r2SCAN+rVV10 run on Lu5Ge3 [P63/mcm] finished: lattice parameter a = 8.215 Å, lattice parameter c = 6.151 Å; vs lab value: a = 8.24, c = 6.17 Å (hexagonal)